Simulation summary

r²SCAN run on intermetallic La11Au4Al9 (space group Cmmm, orthorhombic) finished: states at the Fermi level per eV per atom of its element (La 5d) = 0.70, states at the Fermi level per eV per atom of its element (La 4f) = 0.093, states at the Fermi level per eV per atom of its element (Au 5d) = 0.066, states at the Fermi level per eV per atom of its element (Al 3p) = 0.33
r²SCAN run on intermetallic YMgCo (space group Cmcm, orthorhombic) finished: states at the Fermi level per eV per atom of its element (Y 4d) = 0.52, states at the Fermi level per eV per atom of its element (Co 3d) = 0.26
r²SCAN run on Ru2FeAl (space group P4/mmm) finished: states at the Fermi level per eV per atom of its element (Ru 4d) = 0.93, states at the Fermi level per eV per atom of its element (Fe 3d) = 0.47, states at the Fermi level per eV per atom of its element (Al 3p) = 0.10
r²SCAN run on Sc3SiTe2 (space group C2/m, monoclinic) finished: states at the Fermi level per eV per atom of its element (Sc 3d) = 0.75, states at the Fermi level per eV per atom of its element (Si 3p) = 0.060, states at the Fermi level per eV per atom of its element (Te 5s) = 0.003, states at the Fermi level per eV per atom of its element (Te 5p) = 0.059
r²SCAN run on Ta2WMo (space group P4/mmm) finished: states at the Fermi level per eV per atom of its element (Ta 5d) = 0.45, states at the Fermi level per eV per atom of its element (W 5d) = 0.70, states at the Fermi level per eV per atom of its element (Mo 4d) = 0.71
r²SCAN run on RhTi3Se6 (space group R-3) finished: states at the Fermi level per eV per atom of its element (Rh 4d) = 1.12, states at the Fermi level per eV per atom of its element (Ti 3d) = 1.06, states at the Fermi level per eV per atom of its element (Se 4p) = 0.19
r²SCAN run on Y3CBiN (space group P-3m1, trigonal) finished: states at the Fermi level per eV per atom of its element (Y 4d) = 0.28, states at the Fermi level per eV per atom of its element (C 2p) = 0.46, states at the Fermi level per eV per atom of its element (Bi 6s) = 0.017, states at the Fermi level per eV per atom of its element (Bi 6p) = 0.43, states at the Fermi level per eV per atom of its element (N 2p) = 0.039
r2SCAN+rVV10 run on La2SeCl2 (space group R-3m, rhombohedral) finished: states at the Fermi level per eV per atom of its element (La 5d) = 0.79, states at the Fermi level per eV per atom of its element (La 4f) = 0.21, states at the Fermi level per eV per atom of its element (Se 4p) = 0.038, states at the Fermi level per eV per atom of its element (Cl 3p) = 0.029
r²SCAN run on PtAu2In6 (space group Immm) finished: states at the Fermi level per eV per atom of its element (Pt 5d) = 0.18, states at the Fermi level per eV per atom of its element (Au 5d) = 0.059, states at the Fermi level per eV per atom of its element (In 5s) = 0.072, states at the Fermi level per eV per atom of its element (In 5p) = 0.30
r²SCAN run on manganese aluminum silicide Mn6AlSi (space group P4/mmm, tetragonal) finished: states at the Fermi level per eV per atom of its element (Mn 3d) = 0.46, states at the Fermi level per eV per atom of its element (Al 3p) = 0.22, states at the Fermi level per eV per atom of its element (Si 3p) = 0.16
r²SCAN run on Sc2AgGa (space group Fm-3m) finished: states at the Fermi level per eV per atom of its element (Sc 3d) = 0.88, states at the Fermi level per eV per atom of its element (Ag 4d) = 0.068, states at the Fermi level per eV per atom of its element (Ga 4s) = 0.007, states at the Fermi level per eV per atom of its element (Ga 4p) = 0.095
r²SCAN run on intermetallic La4Co4Ga (space group C2/m, monoclinic) finished: states at the Fermi level per eV per atom of its element (La 5d) = 0.69, states at the Fermi level per eV per atom of its element (La 4f) = 0.085, states at the Fermi level per eV per atom of its element (Co 3d) = 0.51, states at the Fermi level per eV per atom of its element (Ga 4s) = 0.035, states at the Fermi level per eV per atom of its element (Ga 4p) = 0.42
r²SCAN run on intermetallic Y6ScZn2 (space group C2/m, monoclinic) finished: states at the Fermi level per eV per atom of its element (Y 4d) = 0.85, states at the Fermi level per eV per atom of its element (Sc 3d) = 1.02, states at the Fermi level per eV per atom of its element (Zn 3d) = 0.011
r²SCAN run on Ti6Ni16Ge7 (space group Fm-3m) finished: states at the Fermi level per eV per atom of its element (Ti 3d) = 0.88, states at the Fermi level per eV per atom of its element (Ni 3d) = 0.52, states at the Fermi level per eV per atom of its element (Ge 4s) = 0.024, states at the Fermi level per eV per atom of its element (Ge 4p) = 0.28
r²SCAN run on titanium tantalum gallium carbide TiTaGaC (space group P63mc, hexagonal) finished: states at the Fermi level per eV per atom of its element (Ti 3d) = 0.54, states at the Fermi level per eV per atom of its element (Ta 5d) = 0.38, states at the Fermi level per eV per atom of its element (Ga 4s) = 0.006, states at the Fermi level per eV per atom of its element (Ga 4p) = 0.12, states at the Fermi level per eV per atom of its element (C 2p) = 0.030
r²SCAN run on intermetallic CrMnIr4Ga2 (space group P4/mmm, tetragonal) finished: states at the Fermi level per eV per atom of its element (Cr 3d) = 0.94, states at the Fermi level per eV per atom of its element (Mn 3d) = 0.095, states at the Fermi level per eV per atom of its element (Ir 5d) = 0.49, states at the Fermi level per eV per atom of its element (Ga 4s) = 0.005, states at the Fermi level per eV per atom of its element (Ga 4p) = 0.051
r²SCAN run on intermetallic Ba2Zn3In4Ga (space group P-4m2, tetragonal) finished: states at the Fermi level per eV per atom of its element (Ba 5d) = 0.44, states at the Fermi level per eV per atom of its element (Zn 3d) = 0.009, states at the Fermi level per eV per atom of its element (In 5s) = 0.040, states at the Fermi level per eV per atom of its element (In 5p) = 0.43, states at the Fermi level per eV per atom of its element (Ga 4s) = 0.034, states at the Fermi level per eV per atom of its element (Ga 4p) = 0.22
r²SCAN run on Mg2TaPt9 (space group P4/mmm) finished: states at the Fermi level per eV per atom of its element (Ta 5d) = 0.41, states at the Fermi level per eV per atom of its element (Pt 5d) = 0.79
r²SCAN run on Ti3Mn2Ga (space group P4/mmm) finished: states at the Fermi level per eV per atom of its element (Ti 3d) = 0.46, states at the Fermi level per eV per atom of its element (Mn 3d) = 0.41, states at the Fermi level per eV per atom of its element (Ga 4s) = 0.006, states at the Fermi level per eV per atom of its element (Ga 4p) = 0.19
r²SCAN run on intermetallic Y3Mg4Cu4 (space group Immm, orthorhombic) finished: states at the Fermi level per eV per atom of its element (Y 4d) = 1.35, states at the Fermi level per eV per atom of its element (Cu 3d) = 0.082
r²SCAN run on LaNi4Pt (space group Cmmm) finished: states at the Fermi level per eV per atom of its element (La 5d) = 0.24, states at the Fermi level per eV per atom of its element (La 4f) = 0.043, states at the Fermi level per eV per atom of its element (Ni 3d) = 0.74, states at the Fermi level per eV per atom of its element (Pt 5d) = 0.28
r²SCAN run on sodium osmium oxide Na2Os2O7 (space group Imma, orthorhombic) finished: states at the Fermi level per eV per atom of its element (Os 5d) = 0.59, states at the Fermi level per eV per atom of its element (O 2p) = 0.16
r²SCAN run on intermetallic La2Pd3Ga5 (space group Ibam, orthorhombic) finished: states at the Fermi level per eV per atom of its element (La 5d) = 0.83, states at the Fermi level per eV per atom of its element (La 4f) = 0.099, states at the Fermi level per eV per atom of its element (Pd 4d) = 0.31, states at the Fermi level per eV per atom of its element (Ga 4s) = 0.041, states at the Fermi level per eV per atom of its element (Ga 4p) = 0.47
r²SCAN run on tin niobium sulfide SnNb3S6 (space group P6322, hexagonal) finished: states at the Fermi level per eV per atom of its element (Sn 5s) = 0.028, states at the Fermi level per eV per atom of its element (Sn 5p) = 0.074, states at the Fermi level per eV per atom of its element (Nb 4d) = 0.74, states at the Fermi level per eV per atom of its element (S 3p) = 0.081